Computed values

Compound & Case & Method & Remark & Result \\
\hline
decomposition of surface-bound MoOCl$_{4}$ to surface-bound MoCl$_{4}$ and O on Mo(321) with 7.2 coadsorbed CO per nm² & supercell area of 1.11 nm² & harmonic transition-state theory on optB88-vdW//rev-vdW-DF2 & the same calculation in rev-vdW-DF2 missed its lab check on clean surfaces' barriers; the layer rearranges into a higher form than its reference, and a lower one may exist; it may split as it lands; the saddle has no imaginary mode on a rigid slab; may be too fast, as any rise to the separated fragments isn't counted; further bonds break past the saddle & log10 of the forward rate constant in s⁻¹ (200 °C) 10.6; log10 of the forward rate constant in s⁻¹ (300 °C) 11.0; log10 of the forward rate constant in s⁻¹ (400 °C) 11.2 \\
reaction Sc(MeCp)3* + H* → Sc(MeCp)2* + MeCpH* on Sc/Si-terminated ScSi(010) (axes c < a < b) & MeCpH: 1-methylcyclopentadiene & harmonic transition-state theory on rev-vdW-DF2 & this method missed its lab check on barriers; an adsorbed state has a lower form, perhaps behind a barrier; the saddle is only one stage's, and another may be higher; DFT didn't follow the whole path & log10 of the forward rate constant in s⁻¹ (200 °C, per site at unit coverages) 1.4; log10 of the forward rate constant in s⁻¹ (300 °C, per site at unit coverages) 3.4; log10 of the forward rate constant in s⁻¹ (400 °C, per site at unit coverages) 4.9 \\
the reaction Ru(C2H5)Cp(CO)2* → RuCp(CO)2* + C2H5* on Ru(0001) precovered with 7.5 CO per nm² & 1.59 nm² cell & harmonic transition-state theory on optB88-vdW//rev-vdW-DF2 & the same calculation in rev-vdW-DF2 missed its lab check on clean surfaces' barriers; may be too fast, as any rise to the separated fragments isn't counted & log10 of the forward rate constant in s⁻¹ (200 °C) 7.1; log10 of the forward rate constant in s⁻¹ (300 °C) 8.0; log10 of the forward rate constant in s⁻¹ (400 °C) 8.7; log10 of the reaction probability per collision from the gas (300 °C, if the layer doesn't block it) 0.0 \\
the reaction Al(CH3)2ClI* → Al(CH3)2Cl* + I* on Al-terminated D023-ZrAl3(110) & - & harmonic transition-state theory on optB88-vdW//rev-vdW-DF2 & the same calculation in rev-vdW-DF2 missed its lab check on barriers; the saddle is mainly another motion than the bond's breaking & log10 of the forward rate constant in s⁻¹ (200 °C) 8.6; log10 of the forward rate constant in s⁻¹ (300 °C) 9.3; log10 of the forward rate constant in s⁻¹ (400 °C) 9.9; log10 of the backward rate constant in s⁻¹ (300 °C, per site at unit coverages) 6.0 \\